DFT results

Formula  Symmetry  System  Theory  Energy relative to the unstrained cell [meV/atom]  Uniaxial stress, positive in tension [GPa]
ZrTi4N5  I4/m  under uniaxial strain of -2.4% in the [100] direction  GFN1-xTB (tight binding)  5.205  -7.878